Simulation summary

Task: estimate the PBEsol ΔSCF on r2SCAN+rVV10 geometries result for a surface O atom (bonded to Si, and to Ga of the adsorbate; 1.2 Å below the adsorbate-free surface's top heavy atom; one of 2 alike) beside the adsorbed product of the step O-H* + O-GaMe2* → (O)2GaMe* + CH4 (earlier: GaMe3 binds at O-H and loses Me as CH4) on amorphous SiO2 with 4.1 OH per nm² (coverage 0.69 per nm²) (remark: its lab check passed, but had no case like this; one small patch, and a learned potential made the glass; the surface is metastable, as it has a lower form; the product may have lower forms).
Answer: oxygen 1s ionisation energy referred to the adsorbate-free surface's vacuum level after calibration against a single measured line 537.09 eV and ΔE$_{B}$(O 1s) relative to the substrate line -1.07 eV